DFT results

cubic BN in F-43m, No. 216, vanadium substitutional on boron, charge +1, spin 1/2, about D2d symmetry, nucleus: V with 4 N at 1.79 Å, part of the defect and with the most spin
functional: r2SCAN on HSE06 geometries
remark: transition-metal guests' couplings missed their lab check; the orbital term is left out, and may be large
⁵¹V anisotropic hyperfine coupling constant b (A_∥ = A_iso + 2b): -91.4 MHz